When the (010) surface plane of C4Hf2NbTi (space group C2/m, #12) (film thickness 6.4 Å) is calculated with PBEsol, the E_surf is 3.69 J m-2.